First-principles data

When a (11-20)-oriented Ru2SrO6 surface (P-31m) (5.2 Å film) is calculated with DFT (PBEsol), the γ_surf is 0.74 J m⁻².
We ran r²SCAN+rVV10 on a (001)-oriented pyrite-type PbO2 surface (Pa-3) (8.1 Å film) and found that its γ_surf is 1.36 J m⁻².
When a (100)-oriented MnW2Ti surface (P4/nmm) (4.3 Å film) is calculated with r2SCAN meta-GGA (remark: doubtful), the γ_surf is 2.63 J m⁻².
When the (110) surface of RuCoCu2 (P4/mmm) (7.1 Å film) is calculated with r2SCAN meta-GGA (remark: doubtful), the γ_surf is 2.01 J m⁻².